Calculated properties

Task: estimate the r2SCAN+rVV10 result for δ′-Ti2N (101) (space group I41/amd) (t_film = 3.7 Å) (remark: doubtful: it includes the strain energy of another functional's geometry).
Answer: specific surface energy 2.79 J/m^2